DFT results

compound & symmetry & system & method & remark & result \\
\hline
trigonal SnHfSSe3 & P3m1 & - & HSE06+D3(BJ) & - & calculated largest energy gap near the Fermi level 0.851 eV; calculated E_gap (HOMO-LUMO) 0.851 eV \\
monoclinic HfTlS2F & P21/m & (010)-oriented surface, 5.5 Å thin film & r2SCAN+SOC & - & E_vac − E_VBM 5.68 eV \\
tetragonal Sn4Rh & I41/acd & (001)-oriented surface, 11.6 Å thin film & WC & doubtful: it includes the strain energy of another functional's geometry & surface formation energy 0.69 J/m² \\
tetragonal Cu4Sc2Y2O4TeSe3 & I4mm & - & DFT (r2SCAN) & - & CBM effective mass 1.79 m0 \\
monoclinic In2CuAu7Sb2 & C2/m & neutral point defect Cu_i, 24-atom supercell & hybrid DFT (HSE06) & doubtful: the cells may differ in a second way, such as a distortion that only some of them made, so their differences needn't come from the stated change & electronic DOS in a window of about ±0.4 eV centered on the Fermi energy 0.310 states/eV per atom \\
orthorhombic Ga5InP4As2 & C222 & - & DFT (r2SCAN) & - & cell parameter a 5.602 Å; b 16.77 Å; c-axis lattice parameter 5.602 Å \\
monoclinic ordered Cs0.5K0.5NaTe0.25Se0.75 & Pm & - & GW (G0W0@PBEsol) & - & calculated VBM–CBM gap 3.13 eV \\
trigonal ordered Cd0.25Zn0.75S0.625Te0.375 & P3m1 & - & hybrid DFT (HSE06) & - & cell parameter a 4.096 Å; c-axis lattice parameter 27.07 Å \\
PbBiO2F & P21/m & (100) surface, 12.3 Å film & r2SCAN+rVV10 & - & EA 2.47 eV \\
cubic CrV & Fd-3m & (111)-oriented surface, 13.3 Å thin film & hybrid DFT (HSE06) & - & electronic DOS in a window of about ±0.2 eV centered on the Fermi energy 0.627 states/eV per atom \\
trigonal Pd2MnO6 & P-31m & nanosheet, 1 monolayer & DFT (r2SCAN) & - & E_vac − E_VBM 8.14 eV \\
BeCd3S4 & I-42m & (100) surface, 14.0 Å film & r2SCAN+rVV10 & - & surface formation energy 1.29 J/m² \\
orthorhombic ZrGeSeTe3 & Cmc21 & - & rVV10 & - & calculated minimum direct band gap 0.499 eV \\
orthorhombic Ga2CoTi & Cmcm & (001)-oriented surface, 12.3 Å thin film & DFT (PBEsol) & - & electronic DOS in a window of about ±0.2 eV centered on the Fermi energy 0.470 states/eV per atom \\
HfZrSn2Se8 & P-3m1 & I substituting for Se (site 2 of 4), 1 in 24 & B1WC & doubtful & calculated largest energy gap near the Fermi level 0.452 eV; total spin moment m_s of the cell 0.500 μ_B; largest local spin magnetic moment μ_spin 0.045 μ_B \\
CaWO4 & I41/a & Hf substituting for Ca, 25% Hf & hybrid DFT (HSE06) & - & calculated largest energy gap near the Fermi level 2.942 eV; calculated E_gap (HOMO-LUMO) 0.438 eV; total spin moment m_s of the cell 2 μ_B; largest local spin magnetic moment μ_spin 0.795 μ_B \\
HfV3In2C2 & P3m1 & Mo substituting for V (site 3 of 3), 1 in 12 & PET-MAD-S 1.6 (machine-learned potential) & - & substitution energy E_sub 0.56 eV \\
monoclinic Co3FeB4 & Cm & - & DFT (r2SCAN) & doubtful & ΔE_f -0.26 eV/atom \\
monoclinic ordered In0.75Al0.25N & Pc & point defect C_N (site 4 of 4), 1-in-16 replacement & DFT (r2SCAN) & - & cell parameter a 5.577 Å; b 6.930 Å; c-axis lattice parameter 5.879 Å; ⟨d_NN⟩ (dopant site, 4-fold coordination) 2.162 Å; atomic volume change ΔΩ/Ω_0 0.595 % \\
Y4GeBiSe2 & P2/m & P substituting for Bi, 1 in 4 & DFT (PBEsol) & - & substitution energy E_sub -1.88 eV \\
monoclinic Sn5CdTe6 & C2/m & neutral point defect H_i, 36-atom supercell & hybrid DFT (HSE06) & - & calculated E_gap (HOMO-LUMO) 0.000 eV \\
rhombohedral Ga2InRhSc4 & R-3m & - & DFT (PBEsol) & - & K_0 94 GPa \\
monoclinic Al2Ga3N2P3 & Cm & (010)-oriented surface, 5.3 Å thin film & r2SCAN+D4 & - & E_vac − E_VBM 5.54 eV \\
tetragonal Hf2Sb & I4/mmm & (001)-oriented surface, 18.9 Å thin film & hybrid DFT (HSE06) & doubtful: it includes the strain energy of another functional's geometry & surface formation energy 2.55 J/m² \\